Computed values

rhombohedral Cr2ZnC (space group R-3m, #166); PBEsol; DOS near E_F (about ±0.2 eV): 0.961 states/eV per atom; mean magnitude of the group velocity on the Fermi surface: 2.459 10⁵ m/s